Simulation summary

DFT-PBEsol run on trigonal As3 Bi3 Ga1 In5 (space group P3m1) (remark: without LO-TO splitting) finished: highest Γ-point phonon frequency = 230 cm⁻¹
DFT-HSE06 run on orthorhombic tungsten molybdenum silicide W2MoSi (space group Ama2) finished: calculated VBM–CBM gap = 0.00 eV